Q: What does r2SCAN+rVV10 give for Bi2VO5 in Ama2?
A: The largest local moment is 0.67 μ_B, the saturation magnetization is 0.04 T and the energy change from FM to the most stable non-FM ordering is -6 meV per magnetic atom.

Q: What does r²SCAN give for FeRhO4 in Cmmm?
A: The K0 is 182 GPa.

Task: estimate the r2SCAN+rVV10 result for Rh2CuSb in Fm-3m.
Answer: formation energy -0.31 eV/atom

Q: What does r²SCAN give for FeIr4 in I4/m?
A: The largest local moment is 3.20 μ_B, the saturation magnetization is 0.00 T, the absolute spin polarisation at the Fermi level is 0.00 % and the energy change from FM to the most stable non-FM ordering is -9 meV per magnetic atom.

Q: What does r²SCAN give for the (100) face of Ba2InBi3 in Pnma?
A: The surface energy σ is 0.32 J m⁻².

Task: estimate the r²SCAN result for Fe3Si2 in R-3m.
Answer: density ρ 5.85 g/cc, E_compound − E_competing phases 68 meV per atom, cohesive energy (E_coh) 4.85 eV/atom and density of states at the Fermi energy 0.35 per eV per atom

Task: estimate the r2SCAN+rVV10 result for CsV2Br6 in P-31m.
Answer: volume per atom 34.6 A^3/atom

Q: What does DD-r2SCANH with spin-orbit coupling give for Ag4CdGe2S7 in Cc?
A: The DD-r2SCANH minimum direct gap minus fundamental gap is 0.06 eV.

Q: What does r²SCAN give for the (010) face of Mg8Ga16Si8As31P in Cm?
A: The surface energy σ is 0.72 J m⁻².

Task: estimate the r²SCAN result for the (110) surface of Cu2BeGeS4 in I-42m (remark: may be polar).
Answer: surface energy σ 0.58 J m⁻²

Task: estimate the r²SCAN result for Hg3Cd2 in Fdd2.
Answer: formation energy 0.01 eV/atom

Task: estimate the r2SCAN+rVV10 result for the (102) face of LaSnSe3 in P2_1/c.
Answer: surface energy σ 0.39 J m⁻²

Q: What does r²SCAN give for the (10-12) face of Lu5Ge3 in P6_3/mcm?
A: The E_vac − EF is 3.64 eV.

Task: estimate the r²SCAN result for the (301) surface of Rh4Pt5 in I4/mmm.
Answer: surface energy σ 1.92 J m⁻²

Q: What does r2SCAN+U give for LiY5Mo2O12 in Cm?
A: The largest local moment is 1.00 μ_B, the saturation magnetization is 0.00 T and the energy change from FM to the most stable non-FM ordering is -93 meV per magnetic atom.

Task: estimate the r²SCAN result for the (011) face of LaP5 in P2_1/m (remark: perhaps lowered by a distortion).
Answer: surface energy σ 0.65 J m⁻²

Task: estimate the r²SCAN result for the (10-1) face of Nb2Te2S in P2_1/m.
Answer: r2SCAN molecular adsorption energy of H2 -0.13 eV

Q: What does r²SCAN give for monazite-type LaAsO4 in P2_1/c?
A: The electronic part of the relative permittivity at the r²SCAN level is 3.58.

Task: estimate the the study of a defect (r2SCAN, against HSE06's band edges) result for interstitial Mg in Ca3MgO4 in Cmmm.
Answer: E_form (mid-gap Fermi level, growth conditions favoring the defect) 1.01 eV and formation energy of the interstitial with the Fermi level at midgap, referenced to the pure element 1.01 eV

Task: estimate the RPBE result for the (110) face of Fe4Zn5 in I4/mmm.
Answer: DFT (RPBE) adsorption energy for H* -0.36 eV, DFT (RPBE) adsorption energy for S* -1.87 eV and RPBE adsorption energy difference E_ads(H) − E_ads(S) 1.51 eV

Task: estimate the r²SCAN result for the (001) face of InZr2S4 in P2/m.
Answer: meta-GGA (r2SCAN) adsorption energy for *H 1.07 eV, r2SCAN Ead(NH2) 1.26 eV and r²SCAN adsorption energy difference ΔE_H − ΔE_NH2 -0.18 eV

Task: estimate the r²SCAN result for PdTlAs in P4/nmm.
Answer: K0 29 GPa

Q: What does r²SCAN give for the (001) surface of Pd6AgHg5 in P2/m (remark: on (001), next to Pd)?
A: The energy barrier for H2S dissociation from the molecularly adsorbed state (r²SCAN) is 0.41 eV, the DFT-r2SCAN energy of side-by-side H2S dissociation products is -0.79 eV and the transition-state energy ETS for dissociative adsorption of H2S (r²SCAN) is -0.076 eV.

Task: estimate the r²SCAN result for CrAl7 in Fm-3m (no spin).
Answer: formation energy 0.08 eV/atom
Experiment gives CrAl7 (θ, C2/m) a formation enthalpy of -107 kJ/mol.